Calculations on the (110) surface of RuFe$_2$Al$_3$ [P4/mmm, no. 123] (8.2-Å-thick slab) with GGA-PBEsol yield a work function Φ of 4.70 eV.